First-principles data

With DD-PBE0 on HSE06 geometries, we obtain for gallium-site manganese next to gallium-site tin (MnGa–SnGa) in wurtzite GaN (charge 0, spin 5/2, about C1 symmetry, nucleus: Ga with 4 N at 1.91 to 1.96 Å, 3.19 Å from the atom with the most spin) a ⁶⁹Ga quadrupole coupling constant of -9.14 MHz and a local spin population from Voronoi analysis of 0.007 electrons.